Calculated properties

formula  space group  case  measured  theory  calculated band gap [eV]
Li2ScZrSb8O15N  C2  -  -  r2SCAN+rVV10  2.3
α-zinc metaphosphate  -  start: r²SCAN  -  GW (G0W0@r2SCAN)  8.6
As2S3  R-3m  -  As2S3 (phase not stated): band gap = 2.44 eV  DFT-HSE06  1.3
CaMgMn2O4  Pmn21  -  -  HSEsol  2.6